Simulation summary

Within r2SCAN+rVV10, Tl2SeS [Fmmm] is found to have an E_f of -0.35 eV/atom.

Within r2SCAN+rVV10, Ti2Zr2LaSrBa2N8 [P4mm] is found to have an E_f of -1.59 eV/atom.

Ta4CN4 [I4/m] was studied in r²SCAN, where its E_f equals -1.08 eV/atom.

Al2SmC2 [P63/mmc] was studied in r²SCAN, where its E_f equals -0.40 eV/atom.

PtPo7O16 [C2/c] was studied in r²SCAN, where its E_f equals -1.01 eV/atom.

CaZrN2 [R-3m] was studied in r²SCAN, where its E_f equals -1.77 eV/atom.

Sc3Y2Se5 [R-3m] was studied in r²SCAN, where its E_f equals -1.88 eV/atom.

Within r²SCAN, lanthanum platinum borocarbide [I4/mmm] is found to have an E_f of -0.72 eV/atom.